- 2H-WS2 (P63/mmc), Cr on W's site: r²SCAN+rVV10 with HSE06 band edges (remark: this method missed its lab check on levels) zero-phonon line (ZPL) for hole capture at q = -1 1.15 eV
- zinc-blende Ge<sub>0.5</sub>Si<sub>0.5</sub>, copper-on-silicon substitution: HSE06 (remark: a lower state may be missing; this method missed its lab check on levels) ZPL (e⁻ capture at q = 0) 0.76 eV, Franck–Condon shift for electron capture at charge 0 0.15 eV, average phonon energy for electron capture in charge state 0 29 meV, Huang–Rhys factor S (lower bound, electron capture, q = 0) 5.3, classical NMP barrier (e⁻ capture, initial charge state 0) 0.59 eV, vertical emission energy for radiative electron capture by the 0 state 0.61 eV